{"compound": "intermediate formed when ClO⁻ oxidizes the Ge-Si bond of the SiGe model cluster GeH(SiH3)(OH)-SiH3 in water", "system": "3 further explicit waters, etchant at 1 mol/L, multistep oxidation; at this point: with the bond whole", "method": "B3LYP-D4/C-PCM", "Ge-Si distance (bond to the leaving group) [Å]": 2.419}
{"compound": "TS2 for H3O⁺-promoted hydrolytic cleavage of the Ge–Si bond of Ge(SiH3)3–SiH3, a cluster model of SiGe, in water", "system": "3 further explicit waters, etchant at 1 mol/L, dissociative path; at this point: Ge-O forms", "method": "B3LYP-D4/C-PCM", "Ge-Si distance (bond to the leaving group) [Å]": 3.437, "magnitude of the imaginary frequency [cm-1]": 109, "Ge-O distance (forming bond) [Å]": 2.625, "angle between the forming bond and the bond to the leaving group [degrees]": 59}
{"compound": "first intermediate in the aqueous oxidation of the Ge-Si bond of Ge(OH)2F-SiH3 (a cluster model of SiGe) by peracetic acid", "system": "3 further explicit waters, etchant at 1 mol/L, multistep oxidation; at this point: adduct", "method": "B3LYP-D4/C-PCM", "Ge-Si distance (bond to the leaving group) [Å]": 2.401}
{"compound": "first activated complex in the wet oxidation of the Ge-Si bond of SiGe cluster GeH2(OH)-SiH3 by H2SO5 in aqueous solution", "system": "3 further explicit waters, etchant at 1 mol/L, its parts already together, multistep oxidation; at this point: Si-O forms and 2 H transfers", "method": "B3LYP-D4/C-PCM", "Ge-Si distance (bond to the leaving group) [Å]": 2.386, "magnitude of the imaginary frequency [cm-1]": 560}